First-principles data

DFT (PBE) predicts that a neutral H interstitial in HfZrTi2O8 (Cmm2) (24-atom cell) has a largest shift of a host atom of 0.246 Å. DFT (PBEsol) gives the neutral C interstitial (C_i) in ScTaB4 (scandium tantalum boride) (Pmmm) (24-atom supercell) a largest shift of a host atom of 0.492 Å.